In3PSi3Te8 (P1), dopants close together
functional: r2SCAN+D3(BJ)
shortest P···P pair distance d_min: 3.815 Å

Zr3PtCu2Al3 intermetallic (P31m)
functional: MS-PBEl
density of states N(E) averaged over approximately E_F ± 0.4 eV: 0.533 states/eV per atom

tantalum tungsten molybdenum selenide Ta2WMoSe8 (P1), neutral antisite W on the Se sublattice (site 5 of 8), supercell size: 24 atoms
functional: DFT-HSE06
density of states N(E) averaged over approximately E_F ± 0.4 eV: 0.212 states/eV per atom

rubidium lutetium fluoride Rb3LuF6 (C2/m), (010)-oriented surface, 13.1 Å thick
functional: DFT-HSE06
mean NN distance: 2.319 Å
slab thickness between the outermost nuclei: 12.16 Å
closest atom–atom distance: 2.083 Å

tin cobalt germanide SnCo3Ge2 (P6/mmm)
functional: r2SCAN+SOC
density of states N(E) averaged over approximately E_F ± 0.4 eV: 0.444 states/eV per atom

Li2O (Fm-3m), (110) surface, 4.9 Å film
functional: DFT-PBEsol
IP: 4.78 eV

La3Pd2Sn4 (C2/m), Lu substituting for La (8-fold site), 1 in 12
functional: DFT-r2SCAN
lattice parameter a: 11.66 Å
lattice parameter b: 4.688 Å
unit-cell parameter c: 8.984 Å
⟨d⟩ from the doped site to its 8 NNs: 3.356 Å
ΔV_atom/V_atom: -0.948 %

NbW4Mo5 intermetallic (P4/mmm)
functional: PET-MAD-S 1.6 (machine-learned potential)
G_VRH: 94.22 GPa
isotropic Young's modulus in the Voigt–Reuss–Hill (VRH) scheme: 245.1 GPa
c11: 347.1 GPa
c12: 136.0 GPa
c13: 133.9 GPa
c33: 340.5 GPa

WGe2 (I4/mmm)
functional: TM
density of states N(E) averaged over approximately E_F ± 0.4 eV: 0.253 states/eV per atom

Sr2Ca4La intermetallic (P3m1), (11-20)-oriented surface, 9.7 Å thick
functional: r2SCAN+SOC
computed E_gap: 0.00 eV

Pt2Cu5Zn intermetallic (Pbam), substitutional Ga impurity at the Cu site (site 3 of 3), 1 out of 20
functional: optB86b-vdW
remark: doubtful: it includes the strain energy of another functional's geometry
substitution energy E_sub: -0.78 eV

FeIr2 intermetallic (C2/m)
functional: MACE-MPA-0 (machine-learned potential)
remark: not the ground state
lowest optical-branch frequency at the BZ center (negative for an imaginary mode): 95.43 cm⁻¹

SrLa2 intermetallic (P-3m1), (10-10)-oriented surface, 13.1 Å thick
functional: DFT-HSE06
remark: doubtful: it includes the strain energy of another functional's geometry
surface formation energy: 0.65 J/m²

lanthanum lutetium tantalum oxide LaLuTa2O8 (P2), substitutional W impurity at the Ta site (site 2 of 2), 1 out of 4
functional: PBE0
computed widest DOS gap near the Fermi level E_F: 2.909 eV
computed energy gap between occupied and unoccupied states: 2.757 eV
net magnetic moment of the simulation cell (spin only): 1 μB
largest local spin magnetic moment μ_spin: 0.726 μB

manganese tin telluride MnSn4Te5 (I4), (110)-oriented surface, 20.7 Å thick
functional: PET-OMat-S (machine-learned potential)
remark: not the ground state
surface formation energy: 0.18 J/m²

lead tin selenide Pb4SnSe5 (C2/m), (100)-oriented surface, 12.4 Å thick
functional: r2SCAN+rVV10
surface formation energy: 0.52 J/m²